Calculated properties

Calculations on a substrate-free film of 4 cation layers cut parallel to (110) from crystalline GeO$_2$ of the α-PbO$_2$ structure type (Pbcn) (indexed on a 4.3 × 5.3 × 4.8 Å cell, with 2 HF taken up on each face per 33 Å² cell) with r²SCAN+rVV10 (remark: not checked against measurements) yield a longitudinal surface stress along the 4.77 Å edge of the surface cell (negative if compressive) of -1.57 N/m, a surface stress f$_⊥$ (perpendicular to the 4.77 Å cell edge, positive for tension) of -0.04 N/m and a magnitude of the surface stress f$_{xy}$ (x along the 4.77 Å cell edge) of 0.00 N/m.